Simulation summary

Crystal & Space group & Case & expt. & Method & Net moment [μB per atom] \\
\hline
Er$_{2}$Ni$_{2}$Sn & Immm & cell parameters taken from Y$_{2}$Ni$_{2}$Sn & - & HSE & 1.20 \\
MnGaGe & P4/nmm & - & saturation moment per atom 0.553 μB (Cu2Sb type) & r2SCAN-L & 0.73 \\
Fe$_{2}$InB$_{2}$ & Cmmm & - & - & HSE & 0.00 \\
CuPtF6 & R-3 & +2% uniaxial strain along [0001], other dimensions held & - & GGA-PBEsol & 0.12 \\